DFT results

| formula | case | theory | change in the cation's energy on relaxing from the neutral's geometry (the cation is rearranged) [eV] | change in the anion's energy on relaxing from the neutral's geometry [eV] |
|---|---|---|---|---|
| gaseous MoH2F3 | name: trifluorodihydridomolybdenum | ωB97M-V//ωB97X-D3(BJ) | -1.03 | -1.10 |